According to DFT (PBEsol), intermetallic FeCoPdAu (Pmmm) (+3% shear strain between [001] and [100]) has a magnetic moment of 1.27 μB/atom.

At the DFT (r2SCAN) level, Sr2NiB2O6 (P21/c) shows a magnetic moment of 0.18 μB/atom.

At the DFT (PBE) level, intermetallic FeCoAgPb (F-43m) (at 3 GPa) shows a magnetic moment of 1.05 μB/atom.

At the DFT (PBEsol) level, intermetallic MnFe2Pt4Ni5 (Pmmm) (+2% uniaxial strain along [100]) shows a magnetic moment of 1.18 μB/atom.

At the DFT (r2SCAN) level, nickel iridium chloride (NiIrCl6) (C2) shows a magnetic moment of 0.12 μB/atom.

At the DFT (r2SCAN) level, CoAl2O4 spinel (+3.6% biaxial strain in the (001) plane) shows a magnetic moment of 0.00 μB/atom.

At the DFT-LDA level, intermetallic Mn2Pt3Ni3 (P4mm) shows a magnetic moment of 1.06 μB/atom.

At the DFT (PBEsol) level, copper cobalt chromium oxide (CuCo2CrO4) (C2/m) (-1% biaxial strain in the (001) plane) shows a magnetic moment of 0.52 μB/atom.

According to DFT (r2SCAN), a two-dimensional crystal of vanadium chromium chloride (VCrCl6) (+0.5% uniaxial strain in its plane, at right angles to a shortest lattice vector) has a magnetic moment of 0.62 μB/atom.

According to DFT (PBEsol), intermetallic MnNi2Zn (Pmmm) has a magnetic moment of 1.08 μB/atom.

According to DFT (PBE), niobium tungsten vanadium oxide (NbWV2O8) (P2/m) (+0.75% uniaxial strain along [100]) has a magnetic moment of 0.34 μB/atom.

At the DFT (r2SCAN) level, barium chromium iron oxide (BaCrFeO4) (Cm) shows a magnetic moment of 0.00 μB/atom.